{"formula": "PtEuSb", "sg": "Pnma, orthorhombic", "xc": "r2SCAN", "⟨V_Bader⟩(Eu) [Å³]": 19.3, "⟨V_Bader⟩(Pt) [Å³]": 26.1, "⟨V_Bader⟩(Sb) [Å³]": 24.8}
{"formula": "CuPd₄Fe₃", "sg": "P4/mmm, tetragonal", "xc": "r2SCAN", "⟨V_Bader⟩(Fe) [Å³]": 11.0, "⟨V_Bader⟩(Pd) [Å³]": 16.1, "⟨V_Bader⟩(Cu) [Å³]": 11.2}
{"formula": "GdSbBr₆", "sg": "C2, monoclinic", "xc": "r²SCAN+rVV10", "⟨V_Bader⟩(Gd) [Å³]": 17.0, "⟨V_Bader⟩(Sb) [Å³]": 20.2, "⟨V_Bader⟩(Br) [Å³]": 39.2}
{"formula": "Zn₂TlNaBr₆", "sg": "C2/c, monoclinic", "xc": "r²SCAN+rVV10", "⟨V_Bader⟩(Na) [Å³]": 10.2, "⟨V_Bader⟩(Tl) [Å³]": 32.0, "⟨V_Bader⟩(Zn) [Å³]": 13.9, "⟨V_Bader⟩(Br) [Å³]": 40.5}
{"formula": "NaZn₂(SO₃)₂(OH)·H₂O", "sg": "P1̄, triclinic", "xc": "r²SCAN+rVV10", "⟨V_Bader⟩(Na) [Å³]": 8.9, "⟨V_Bader⟩(Zn) [Å³]": 8.9, "⟨V_Bader⟩(H) [Å³]": 1.7, "⟨V_Bader⟩(S) [Å³]": 13.7, "⟨V_Bader⟩(O) [Å³]": 14.3}
{"formula": "gadolinium metaborate", "sg": "C2/c, monoclinic", "xc": "r2SCAN", "⟨V_Bader⟩(Gd) [Å³]": 13.9, "⟨V_Bader⟩(B) [Å³]": 1.4, "⟨V_Bader⟩(O) [Å³]": 13.3}
{"formula": "CdAs2", "sg": "P21/c", "xc": "r²SCAN+rVV10", "⟨V_Bader⟩(Cd) [Å³]": 24.4, "⟨V_Bader⟩(As) [Å³]": 28.3}
{"formula": "Lu2Si2O7", "sg": "C2/m", "xc": "r2SCAN", "⟨V_Bader⟩(Lu) [Å³]": 12.4, "⟨V_Bader⟩(Si) [Å³]": 2.7, "⟨V_Bader⟩(O) [Å³]": 15.4}
{"formula": "PbZnCa", "sg": "P6₃mc, hexagonal", "xc": "r2SCAN", "⟨V_Bader⟩(Ca) [Å³]": 14.9, "⟨V_Bader⟩(Zn) [Å³]": 21.9, "⟨V_Bader⟩(Pb) [Å³]": 37.5}
{"formula": "CoMo₃Zr₂", "sg": "P6₃/mmc, hexagonal", "xc": "r2SCAN", "⟨V_Bader⟩(Zr) [Å³]": 14.7, "⟨V_Bader⟩(Mo) [Å³]": 19.2, "⟨V_Bader⟩(Co) [Å³]": 16.1}
{"formula": "MgPt7Sn2P2", "sg": "I4/mmm", "xc": "r2SCAN", "⟨V_Bader⟩(Mg) [Å³]": 5.0, "⟨V_Bader⟩(Pt) [Å³]": 20.5, "⟨V_Bader⟩(Sn) [Å³]": 20.5, "⟨V_Bader⟩(P) [Å³]": 15.0}
{"formula": "La4Cd3Tl", "sg": "R-3m", "xc": "r2SCAN", "⟨V_Bader⟩(La) [Å³]": 27.0, "⟨V_Bader⟩(Cd) [Å³]": 33.3, "⟨V_Bader⟩(Tl) [Å³]": 37.7}
{"formula": "HgTlCsBr₄", "sg": "P2₁/m, monoclinic", "xc": "r²SCAN+rVV10", "⟨V_Bader⟩(Cs) [Å³]": 39.5, "⟨V_Bader⟩(Tl) [Å³]": 31.7, "⟨V_Bader⟩(Hg) [Å³]": 24.1, "⟨V_Bader⟩(Br) [Å³]": 38.2}
{"formula": "C8H8O2", "sg": "P21/c", "xc": "r²SCAN+rVV10", "⟨V_Bader⟩(C) [Å³]": 9.8, "⟨V_Bader⟩(H) [Å³]": 5.9, "⟨V_Bader⟩(O) [Å³]": 17.3}
{"formula": "Mn₂TiB₄", "sg": "Immm, orthorhombic", "xc": "r2SCAN", "⟨V_Bader⟩(Ti) [Å³]": 7.9, "⟨V_Bader⟩(Mn) [Å³]": 9.3, "⟨V_Bader⟩(B) [Å³]": 8.2}
{"formula": "BiFe2CmO6", "sg": "Pmc21", "xc": "r²SCAN+U", "⟨V_Bader⟩(Bi) [Å³]": 16.6, "⟨V_Bader⟩(Fe) [Å³]": 7.4, "average Bader volume of Cm [Å³]": 16.2, "⟨V_Bader⟩(O) [Å³]": 12.0}
{"formula": "CuPt₁₂Co₆", "sg": "R3̄, rhombohedral", "xc": "r2SCAN", "⟨V_Bader⟩(Co) [Å³]": 10.0, "⟨V_Bader⟩(Pt) [Å³]": 16.3, "⟨V_Bader⟩(Cu) [Å³]": 10.1}
{"formula": "ThAuLiTe₃", "sg": "Cmcm, orthorhombic", "xc": "r²SCAN+rVV10", "⟨V_Bader⟩(Li) [Å³]": 4.7, "⟨V_Bader⟩(Au) [Å³]": 25.6, "⟨V_Bader⟩(Th) [Å³]": 22.9, "⟨V_Bader⟩(Te) [Å³]": 42.3}
{"formula": "Ir₃RhCa₂Si₄", "sg": "P4̄m2, tetragonal", "xc": "r2SCAN", "⟨V_Bader⟩(Ca) [Å³]": 12.4, "⟨V_Bader⟩(Rh) [Å³]": 19.4, "⟨V_Bader⟩(Ir) [Å³]": 25.6, "⟨V_Bader⟩(Si) [Å³]": 11.5}
{"formula": "ScCuRa₂O₄", "sg": "P4/mmm, tetragonal", "xc": "r2SCAN", "⟨V_Bader⟩(Ra) [Å³]": 27.6, "⟨V_Bader⟩(Cu) [Å³]": 21.4, "⟨V_Bader⟩(Sc) [Å³]": 8.3, "⟨V_Bader⟩(O) [Å³]": 14.0}
{"formula": "CuPd₈Y₃", "sg": "R3m, rhombohedral", "xc": "r2SCAN", "⟨V_Bader⟩(Y) [Å³]": 15.3, "⟨V_Bader⟩(Pd) [Å³]": 19.1, "⟨V_Bader⟩(Cu) [Å³]": 17.0}
{"formula": "PdFeV₂", "sg": "P4/mmm, tetragonal", "xc": "r2SCAN", "⟨V_Bader⟩(V) [Å³]": 10.3, "⟨V_Bader⟩(Fe) [Å³]": 13.5, "⟨V_Bader⟩(Pd) [Å³]": 17.4}
{"formula": "In₅Pd₂Sr", "sg": "Immm, orthorhombic", "xc": "r2SCAN", "⟨V_Bader⟩(Sr) [Å³]": 21.4, "⟨V_Bader⟩(Pd) [Å³]": 24.0, "⟨V_Bader⟩(In) [Å³]": 23.9}
{"formula": "barium gallate", "sg": "Ama2, orthorhombic", "xc": "r2SCAN", "⟨V_Bader⟩(Ba) [Å³]": 25.6, "⟨V_Bader⟩(Ga) [Å³]": 9.1, "⟨V_Bader⟩(O) [Å³]": 16.5}